Computed values

clean RuAl(110) slab, Ge atom (in GeH2; bonded to 2 H, and to 2 Ru of the surface) of reacted GeH4 (split into GeH2 (on Ru) and 2 × H (on Ru)), coverage 1.00 per nm² by r2SCAN+rVV10 (remark: other products may be lower) => Ge-H bond length (min) 1.54 Å, Ge-H bond length (max) 1.55 Å, bond length between adsorbate Ge and surface Ru 2.48 Å, vertical distance above the highest heavy atom of the adsorbate-free surface 2.1 Å